Computed values

rev-vdW-DF2//r²SCAN+rVV10 gives an inhibitor layer of N,N-dimethylaniline (bound by PhNMe2 → C8H10N* + ½ H2) on clean molybdenum (110) surface (1.54 nm² supercell) (remark: r2SCAN+rVV10 missed its lab check on layers' densities and losses) a coverage-dependent reaction energy per added molecule (0 to 0.7 molecules per nm²) of -3.26 eV, a coverage-dependent reaction energy per added molecule (0.7 to 1.3 molecules per nm²) of -2.88 eV and a coverage-dependent reaction energy per added molecule (1.3 to 2 molecules per nm²) of -2.30 eV. r²SCAN+rVV10 predicts that one Sb atom on free-standing monolayer 1H-MoSe2 with two Se vacancies, one in each face and as close as they can be (where it lands) (remark: this method missed its lab check) has a distance from the sheet's mid-plane of 2.15 angstrom. r²SCAN+rVV10 predicts that CHF3 over hydroxylated h-La2O3(0001) (hexagonal, 10.0 OH per nm²) (adsorbed as the whole molecule, 0.83 per square nanometre) (remark: one of several forms of this termination; the surface is metastable, as it has a lower form) has a Bader charge on the adsorbate (net, positive for electron loss) of -0.05 e and a VL shift upon adsorption of 0.32 eV. rev-vdW-DF2//r²SCAN+rVV10 gives bis(cyclopentadienyl)dihydridomolybdenum adsorbed on a full inhibitor layer of acetylacetone (enol) (bound by Hacac → C5H7O2* + ½ H2; 3.4 per nm²) on pristine TiN(100) (1.78 nm² supercell) (remark: not checked against measurements) a non-dissociative adsorption energy (negative if bound) of -0.50 eV.